Calculated properties

DFT (PBEsol) run on monoclinic CaLaPd₄As₄ (calcium lanthanum palladium arsenide) (C2/m) finished: N(E) within ~0.2 eV of EF = 0.385 states/eV per atom
DFT (PBE) run on HfMoCN (R3m) finished: N(E) within ~0.2 eV of EF = 0.396 states/eV per atom, mean carrier speed at the Fermi energy = 5.107 10⁵ m/s
DFT (PBE) run on tetragonal Cr₃MnGaSn intermetallic (P4mm), on the lattice of Cr3MnGaAl finished: N(E) within ~0.2 eV of EF = 0.793 states/eV per atom
DFT (PBEsol) run on cubic ScH₂ (scandium hydride) (Fm-3m), on the lattice of LuH2 finished: N(E) within ~0.2 eV of EF = 0.273 states/eV per atom, mean carrier speed at the Fermi energy = 5.055 10⁵ m/s, intraband plasma frequency ωp (isotropic average) = 4.309 eV, direction-averaged resistivity scaling figure of merit (ρ0λ) = 13.71 10⁻¹⁶ Ω m²
r2SCAN meta-GGA run on orthorhombic Co₃Ag₃Sn₂ intermetallic (Pmm2) finished: N(E) within ~0.2 eV of EF = 0.501 states/eV per atom, spin polarization around the Fermi energy = -44.21 %, maximum spin magnetic moment on a single atom = 1.809 Bohr magnetons
DFT (PBE) run on tetragonal Cu₃AuBr₄ (copper gold bromide) (I4/mmm) (remark: doubtful) finished: N(E) within ~0.2 eV of EF = 0.227 states/eV per atom
r2SCAN meta-GGA run on NbTe₂ (niobium telluride), freestanding sheet finished: N(E) within ~0.2 eV of EF = 0.991 states/eV per atom
DFT (PBE) run on cubic PtAg₃ intermetallic (Pm-3m), +2.25% biaxial strain in the (001) plane finished: N(E) within ~0.2 eV of EF = 0.314 states/eV per atom, mean carrier speed at the Fermi energy = 8.944 10⁵ m/s, strain-induced change in total energy = 4.910 meV/atom, average in-plane normal stress (+ tensile, − compressive) = 1.758 GPa